Calculated properties

We ran r2SCAN+D3(BJ) on InSbTe3 (space group C2/m) (remark: doubtful) and found that its D(E) averaged from about 0.2 eV below to about 0.2 eV above EF is 0.151 states/eV per atom.